First-principles data

With r2SCAN+rVV10, we obtain for monoclinic RbAcTiSe4 [P21/m] a calculated direct gap Eg,dir with spin-orbit coupling included of 2.11 eV. With r2SCAN+rVV10, we obtain for tetragonal LuOI (lutetium oxyiodide) [P4/nmm] a calculated direct gap Eg,dir with spin-orbit coupling included of 3.65 eV. With DFT (r2SCAN), we obtain for monoclinic Ag3IO6 [C2/m] a calculated direct gap Eg,dir with spin-orbit coupling included of 0.41 eV. Calculations on monoclinic LiPbSbS3 [P21/m] with DFT (r2SCAN) yield a calculated direct gap Eg,dir with spin-orbit coupling included of 1.01 eV. Calculations on PbAc2I2 [R-3m] with r2SCAN+rVV10 yield a calculated direct gap Eg,dir with spin-orbit coupling included of 0.56 eV. Calculations on rhombohedral K2AuInI6 [R3] with r2SCAN+rVV10 yield a calculated direct gap Eg,dir with spin-orbit coupling included of 1.16 eV. Calculations on tetragonal LaTeF [P4/nmm] with DFT (r2SCAN) yield a calculated direct gap Eg,dir with spin-orbit coupling included of 0.82 eV. With r2SCAN+rVV10, we obtain for tetragonal CsRb2TeF [P4/mmm] a calculated direct gap Eg,dir with spin-orbit coupling included of 2.41 eV. Calculations on orthorhombic AuI (gold(I) iodide) [Cmme] with r2SCAN+rVV10 yield a calculated direct gap Eg,dir with spin-orbit coupling included of 1.85 eV. Calculations on Na3Tl3SnCl8 [R-3m] with r2SCAN+rVV10 yield a calculated direct gap Eg,dir with spin-orbit coupling included of 2.87 eV. With DFT (r2SCAN), we obtain for tetragonal Nb2RuPtSn2 [I-42d] a calculated direct gap Eg,dir with spin-orbit coupling included of 0.78 eV. Calculations on orthorhombic Ca7HfN6 [Ibam] with DFT (r2SCAN) yield a calculated direct gap Eg,dir with spin-orbit coupling included of 1.73 eV. With DFT (r2SCAN), we obtain for monoclinic NaSr2ReN4 [P21/m] a calculated direct gap Eg,dir with spin-orbit coupling included of 2.53 eV. Calculations on KAc2(IO6)(O2) [P2/m] with DFT (r2SCAN) yield a calculated direct gap Eg,dir with spin-orbit coupling included of 2.85 eV. With r2SCAN+rVV10, we obtain for monoclinic RbGaHfSe3 [P21/m] a calculated direct gap Eg,dir with spin-orbit coupling included of 0.26 eV. Calculations on tetragonal NaTlPo [P4/nmm] with r2SCAN+rVV10 yield a calculated direct gap Eg,dir with spin-orbit coupling included of 0.79 eV. Calculations on tetragonal RbKSnCl4 [I4mm] with r2SCAN+rVV10 yield a calculated direct gap Eg,dir with spin-orbit coupling included of 1.45 eV. Calculations on TlAlCl4 [Pnma] with r2SCAN+rVV10 yield a calculated direct gap Eg,dir with spin-orbit coupling included of 4.74 eV. With r2SCAN+rVV10, we obtain for Na2Sr2US6 [C2/m] a calculated direct gap Eg,dir with spin-orbit coupling included of 1.04 eV.